Calculated properties

NbCoAl5 [P4/mmm], neutral Nb-on-Co antisite, 28-atom cell
functional: GGA-PBEsol
average DOS within approximately ±0.4 eV of the Fermi level: 0.533 states/eV per atom

AuBaP [No. 194], Sn dopant on a P site (Sn_P), 25% Sn doping
functional: r²SCAN
average DOS within approximately ±0.4 eV of the Fermi level: 0.239 states/eV per atom